{"compound": "CaSrRa2Br8", "space_group": "No. 12", "method": "DFT (PBEsol)", "atomic volume [A^3/atom]": 34.9}